Computed values

zinc-blende InAs in F-43m, Nb on In's site, charge +1, 1 unpaired electron by r²SCAN (remark: the host's gap nearly or wholly closes in this functional; sensitive to a small gap between the defect's levels) -> on-site force constant of Nb (softest direction) 12.5 eV/Å², on-site force constant of Nb (intermediate direction) 12.5 eV/Å², on-site force constant of Nb (stiffest direction) 14.1 eV/Å²